DFT results

When a surface W atom (bonded to 10 W, and to Co of the adsorbate; level with the adsorbate-free surface's top heavy atom; one of 4 alike) beside the adsorbed product of the step CoCp2 → Co(C5H5)* + C5H5* on pristine tungsten (110) substrate (coverage 0.88 per nm²) is calculated with RPBE ΔSCF on r²SCAN+rVV10 geometries (remark: its lab check passed, but had no case like this; the product may have lower forms), the EB(W 4f7/2) (EF = 0, calibrated to one experimental line) is 31.24 eV and the W 4f7/2 binding energy shift relative to the substrate peak is -0.15 eV.